Calculated properties

- Co2La2Mg (010) (space group Immm, orthorhombic), 11.4 Å thick: DFT-HSE06 work function 3.17 eV
- Co2P2O7 (space group C2/m), Bi substituting for Co, 1 in 6: DFT-r2SCAN substitution energy 1.11 eV
- La4Sn3Y (101) (space group I4/mcm, tetragonal), 13.9 Å thick: DFT-r2SCAN work function 3.08 eV
- Au4PdSc, (010)-cut slab, ≈9-Å-thick layer, indices in the ordered crystal's lattice basis: rev-vdW-DF2 work function 5.22 eV